Task: estimate the LAK + Landauer transport result for Cl at the (10-11)[1-210] symmetric tilt grain boundary in hcp Ru (substituting for Ru, 1.52 solute atoms per nm²) (remark: the same calculation in r2SCAN missed its lab check on pure metals' clean boundaries; may not be converged).
Answer: impurity-induced excess boundary resistance (resistance × area) 0.175 fΩ m², RA 0.463 fΩ m², ⟨R⟩, average electron reflection probability 43.0 % and Landauer conductance divided by cross-sectional area 0.9283 ×10¹⁵ S/m²

Task: estimate the r2SCAN + Landauer transport result for the bcc Mo Σ3 (112)[1-10] coherent twin boundary with B at the boundary (at interstitial sites, 1.37 atoms nm⁻² of solute) (remark: this method missed its lab check on pure metals' clean boundaries; may not be converged).
Answer: impurity-induced excess boundary resistance (resistance × area) 0.013 fΩ m², RA 0.673 fΩ m², ⟨R⟩, average electron reflection probability 44.7 % and Landauer conductance divided by cross-sectional area 0.6638 ×10¹⁵ S/m²